α-cristobalite SiO2(101) with 2.4 OSiMe3 and 2.4 OH per nm², band of the rock of CH3 bonded to Si (the highest in wavenumber of 3 such; one mode per cell) at the reacting site after the step O-H* + HfCl4 → O-HfCl3* + HCl, 1.6 nm² cell by PBEsol (remark: such values missed their lab check in r2SCAN+rVV10; one of several forms of this termination; the product may have lower forms) → harmonic frequency ω 879 cm^-1